Calculated properties

r2SCAN gives P at the coherent Ir(111)/Ru(0001) interface (most stable site, one solute atom per 0.77 nm², matched at 1:1 surface cells, rotated by 0°, Ru strained by 0.5% and 0.5%) (remark: an idealized interface, with no sites tried inside the Ru) a shortest P-Ir distance from the solute of 2.44 Å, a Q_Bader(P solute) of 0.15 e and an atomic volume of the P solute (Voronoi) of 14.1 Å³.